Computed values

- monoclinic Ra6 S5 Te1 [C2/m]: r2SCAN+rVV10 electrons per atom (filled shells, Te 5s) 1.9, band centre from the valence band top (filled shells, Te 5s) -8.95 eV, electrons per atom (filled shells, Te 5p) 5.5, band centre from the valence band top (filled shells, Te 5p) -0.49 eV, electrons per atom (filled shells, S 3p) 5.5, band centre from the valence band top (filled shells, S 3p) -0.87 eV
- C6H4AgN3O3 [P-1]: r2SCAN+rVV10 electrons per atom (filled shells, N 2p) 3.6, band centre from the valence band top (filled shells, N 2p) -4.92 eV, electrons per atom (filled shells, H 1s) 0.6, band centre from the valence band top (filled shells, H 1s) -7.17 eV
- tetragonal Cu2 La2 O11 Ra2 Ti2 [P4/mmm]: r2SCAN+U electrons per atom (filled shells, La 5d) 1.1, band centre from the valence band top (filled shells, La 5d) -2.83 eV, electrons per atom (filled shells, La 4f) 0.2, band centre from the valence band top (filled shells, La 4f) -1.66 eV, electrons per atom (filled shells, Cu 3d) 9.2, band centre from the valence band top (filled shells, Cu 3d) -3.62 eV
- hexagonal intermetallic Y₂RhAl₃ [P6₃/mmc]: DFT (r2SCAN) electrons per atom (filled shells, Y 4d) 2.1, band centre from the Fermi level (filled shells, Y 4d) -2.28 eV, electrons per atom (filled shells, Rh 4d) 8.4, band centre from the Fermi level (filled shells, Rh 4d) -2.78 eV, electrons per atom (filled shells, Al 3p) 2.3, band centre from the Fermi level (filled shells, Al 3p) -3.02 eV
- tetragonal intermetallic YPd₂Ag [P4/mmm]: DFT (r2SCAN) electrons per atom (filled shells, Y 4d) 2.0, band centre from the Fermi level (filled shells, Y 4d) -3.85 eV, electrons per atom (filled shells, Pd 4d) 9.3, band centre from the Fermi level (filled shells, Pd 4d) -3.83 eV, electrons per atom (filled shells, Ag 4d) 9.7, band centre from the Fermi level (filled shells, Ag 4d) -5.93 eV
- monoclinic Mg(HSO₄)₂·H₂O [P2₁/c]: r2SCAN+rVV10 electrons per atom (filled shells, H 1s) 0.4, band centre from the valence band top (filled shells, H 1s) -7.16 eV, electrons per atom (filled shells, S 3p) 1.3, band centre from the valence band top (filled shells, S 3p) -6.03 eV, electrons per atom (filled shells, O 2p) 4.9, band centre from the valence band top (filled shells, O 2p) -2.93 eV
- C12H11NO3 [P-1]: r2SCAN+rVV10 electrons per atom (filled shells, C 2p) 2.7, band centre from the valence band top (filled shells, C 2p) -5.18 eV, electrons per atom (filled shells, H 1s) 0.6, band centre from the valence band top (filled shells, H 1s) -5.82 eV, electrons per atom (filled shells, O 2p) 4.6, band centre from the valence band top (filled shells, O 2p) -4.14 eV
- orthorhombic LaInSe₂ (lanthanum indium selenide) [Amm2]: r2SCAN+rVV10 electrons per atom (filled shells, La 5d) 1.9, electrons per atom (filled shells, La 4f) 0.2, band centre from the valence band top (filled shells, La 4f) -2.41 eV, electrons per atom (filled shells, In 5s) 1.4, band centre from the valence band top (filled shells, In 5s) -4.97 eV, electrons per atom (filled shells, In 5p) 1.4
- hexagonal TaCrGaC (tantalum chromium gallium carbide) [P6₃mc]: DFT (r2SCAN) electrons per atom (filled shells, Ga 4p) 2.2, band centre from the Fermi level (filled shells, Ga 4p) -3.29 eV, electrons per atom (filled shells, C 2p) 3.3, band centre from the Fermi level (filled shells, C 2p) -4.82 eV
- orthorhombic intermetallic Ca₆Zn₅In [Cmmm]: DFT (r2SCAN) electrons per atom (filled shells, Zn 3d) 10, band centre from the Fermi level (filled shells, Zn 3d) -7.17 eV, electrons per atom (filled shells, In 5s) 1.7, band centre from the Fermi level (filled shells, In 5s) -5.23 eV, electrons per atom (filled shells, In 5p) 3.6, band centre from the Fermi level (filled shells, In 5p) -1.32 eV
- tetragonal K₃MnCl₇ (potassium manganese chloride) [P4/mbm]: r2SCAN+U+rVV10 electrons per atom (filled shells, K 3p) 6.0, band centre from the valence band top (filled shells, K 3p) -11.64 eV, electrons per atom (filled shells, Mn 3d) 5.0, band centre from the valence band top (filled shells, Mn 3d) -4.07 eV, electrons per atom (filled shells, Cl 3p) 5.5, band centre from the valence band top (filled shells, Cl 3p) -1.60 eV
- orthorhombic intermetallic AgGa₃Al [Pmma]: DFT (r2SCAN) electrons per atom (filled shells, Ag 4d) 9.7, band centre from the Fermi level (filled shells, Ag 4d) -5.30 eV, electrons per atom (filled shells, Ga 4s) 1.2, band centre from the Fermi level (filled shells, Ga 4s) -6.08 eV, electrons per atom (filled shells, Ga 4p) 2.1, band centre from the Fermi level (filled shells, Ga 4p) -3.79 eV
- europium chlorapatite (Eu₅(PO₄)₃Cl): DFT (r2SCAN) electrons per atom (filled shells, Eu 5d) 0.8, band centre from the valence band top (filled shells, Eu 5d) -7.30 eV, electrons per atom (filled shells, Eu 4f) 7.0, band centre from the valence band top (filled shells, Eu 4f) -0.19 eV, electrons per atom (filled shells, P 3p) 1.1, band centre from the valence band top (filled shells, P 3p) -9.40 eV
- Ca2NiRhSn2 [Pmc21]: DFT (r2SCAN) electrons per atom (filled shells, Sn 5p) 3.3, band centre from the Fermi level (filled shells, Sn 5p) -2.58 eV
- rhombohedral Ge1 N1 Sc2 [R3̄m]: DFT (r2SCAN) electrons per atom (filled shells, N 2p) 4.2, band centre from the Fermi level (filled shells, N 2p) -4.26 eV
- tetragonal intermetallic Sc₅Rh₄Sn [P4/mmm]: DFT (r2SCAN) electrons per atom (filled shells, Sc 3d) 1.8, band centre from the Fermi level (filled shells, Sc 3d) -2.56 eV, electrons per atom (filled shells, Rh 4d) 8.4, band centre from the Fermi level (filled shells, Rh 4d) -2.91 eV, electrons per atom (filled shells, Sn 5s) 1.5, band centre from the Fermi level (filled shells, Sn 5s) -7.71 eV
- tetragonal Ca₂VPt₇P₃ (calcium vanadium platinum phosphide) [I4̄m2]: DFT (r2SCAN) electrons per atom (filled shells, V 3d) 3.7, band centre from the Fermi level (filled shells, V 3d) -2.11 eV, electrons per atom (filled shells, Pt 5d) 8.9, band centre from the Fermi level (filled shells, Pt 5d) -4.02 eV, electrons per atom (filled shells, P 3p) 3.9, band centre from the Fermi level (filled shells, P 3p) -5.01 eV
- triclinic C₈H₁₂BiCu₂I₅N₄ [P1̄]: r2SCAN+rVV10 electrons per atom (filled shells, C 2p) 2.7, band centre from the valence band top (filled shells, C 2p) -6.45 eV, electrons per atom (filled shells, N 2p) 3.7, band centre from the valence band top (filled shells, N 2p) -5.28 eV, electrons per atom (filled shells, H 1s) 0.6, band centre from the valence band top (filled shells, H 1s) -6.66 eV
- hexagonal Cs1 Na1 O4 Se1 [P6₃]: DFT (r2SCAN) electrons per atom (filled shells, Cs 5p) 6.0, band centre from the valence band top (filled shells, Cs 5p) -5.70 eV, electrons per atom (filled shells, Se 4p) 1.4, band centre from the valence band top (filled shells, Se 4p) -4.67 eV, electrons per atom (filled shells, O 2p) 5.0, band centre from the valence band top (filled shells, O 2p) -1.61 eV
- hexagonal C2 Ge1 Mn4 Si1 [P6̄m2]: DFT (r2SCAN) electrons per atom (filled shells, Si 3p) 2.9, band centre from the Fermi level (filled shells, Si 3p) -4.38 eV, electrons per atom (filled shells, C 2p) 3.4, band centre from the Fermi level (filled shells, C 2p) -5.35 eV
- hexagonal Ga9 O2 S13 Tl3 [P6̄]: DFT (r2SCAN) electrons per atom (filled shells, Tl 6s) 1.9, band centre from the valence band top (filled shells, Tl 6s) -3.85 eV, electrons per atom (filled shells, Tl 6p) 0.7, band centre from the valence band top (filled shells, Tl 6p) -2.31 eV, electrons per atom (filled shells, Ga 4s) 0.9, band centre from the valence band top (filled shells, Ga 4s) -7.30 eV
- triclinic C₁₈H₃₂Cl₂N₂O₄ [P1̄]: r2SCAN+rVV10 electrons per atom (filled shells, C 2p) 2.8, band centre from the valence band top (filled shells, C 2p) -5.54 eV, electrons per atom (filled shells, H 1s) 0.7, band centre from the valence band top (filled shells, H 1s) -5.64 eV, electrons per atom (filled shells, O 2p) 4.6, band centre from the valence band top (filled shells, O 2p) -3.68 eV
- Cs5AgBi2 [R-3m]: r2SCAN+rVV10 electrons per atom (filled shells, Bi 6p) 4.6, band centre from the valence band top (filled shells, Bi 6p) -0.70 eV
- TbTl [Pm-3m]: DFT (r2SCAN) electrons per atom (filled shells, Tb 5d) 2.1, band centre from the Fermi level (filled shells, Tb 5d) -2.07 eV, electrons per atom (filled shells, Tl 6s) 1.3, band centre from the Fermi level (filled shells, Tl 6s) -7.05 eV, electrons per atom (filled shells, Tl 6p) 2.1, band centre from the Fermi level (filled shells, Tl 6p) -2.05 eV
- trigonal Ra₃In₂UO₉ (radium indium uranium oxide) [P3̄m1]: DFT (r2SCAN) electrons per atom (filled shells, U 5f) 2.5, band centre from the valence band top (filled shells, U 5f) -2.39 eV, electrons per atom (filled shells, O 2p) 4.9, band centre from the valence band top (filled shells, O 2p) -1.96 eV
- triclinic intermetallic In₄Sn₄Bi₃ [P1̄]: r2SCAN+rVV10 electrons per atom (filled shells, Sn 5p) 2.4, band centre from the Fermi level (filled shells, Sn 5p) -3.05 eV, electrons per atom (filled shells, Bi 6s) 1.8, band centre from the Fermi level (filled shells, Bi 6s) -10.88 eV, electrons per atom (filled shells, Bi 6p) 3.1, band centre from the Fermi level (filled shells, Bi 6p) -2.91 eV
- tetragonal Bi1 Ca4 S1 Sb1 [I4mm]: r2SCAN+rVV10 electrons per atom (filled shells, Sb 5p) 4.9, band centre from the valence band top (filled shells, Sb 5p) -1.51 eV, electrons per atom (filled shells, S 3p) 5.4, band centre from the valence band top (filled shells, S 3p) -4.31 eV
- Ca2AgIn [Pmma]: DFT (r2SCAN) electrons per atom (filled shells, Ag 4d) 9.9, band centre from the Fermi level (filled shells, Ag 4d) -4.90 eV, electrons per atom (filled shells, In 5s) 1.6, band centre from the Fermi level (filled shells, In 5s) -5.27 eV, electrons per atom (filled shells, In 5p) 2.9, band centre from the Fermi level (filled shells, In 5p) -1.60 eV
- rhombohedral Sb3 Se8 Th1 Tl3 [R3̄m]: r2SCAN+rVV10 electrons per atom (filled shells, Tl 6s) 1.9, band centre from the valence band top (filled shells, Tl 6s) -4.95 eV, electrons per atom (filled shells, Tl 6p) 1.0, electrons per atom (filled shells, Th 6d) 2.3, electrons per atom (filled shells, Th 5f) 0.6, band centre from the valence band top (filled shells, Th 5f) -1.69 eV
- tetragonal CaYRh₄Ge₄ (calcium yttrium rhodium germanide) [P4/mmm]: DFT (r2SCAN) electrons per atom (filled shells, Y 4d) 2.0, band centre from the Fermi level (filled shells, Y 4d) -2.90 eV, electrons per atom (filled shells, Rh 4d) 8.4, band centre from the Fermi level (filled shells, Rh 4d) -3.08 eV, electrons per atom (filled shells, Ge 4s) 1.4, band centre from the Fermi level (filled shells, Ge 4s) -9.51 eV
- RbC2N7O6 [P-1]: DFT (r2SCAN) electrons per atom (filled shells, O 2p) 4.3, band centre from the valence band top (filled shells, O 2p) -3.74 eV
- tetragonal intermetallic MnNi₄Pt₄ [I4/mmm]: DFT (r2SCAN) electrons per atom (filled shells, Mn 3d) 5.6, band centre from the Fermi level (filled shells, Mn 3d) -2.64 eV, electrons per atom (filled shells, Ni 3d) 8.7, band centre from the Fermi level (filled shells, Ni 3d) -2.02 eV, electrons per atom (filled shells, Pt 5d) 9.0, band centre from the Fermi level (filled shells, Pt 5d) -3.52 eV